Computed values

| crystal | symmetry | system | method | result |
|---|---|---|---|---|
| GeSiC<sub>2</sub> | P-6m2 | ε_[11-20] = -0.5%, uniaxial | rev-vdW-DF2 | calculated smallest direct gap 1.622 eV |
| Ti<sub>4</sub>NiAg | P4/mmm | - | HSE06 | density of states within about 0.4 eV of the Fermi level 0.501 states/eV per atom |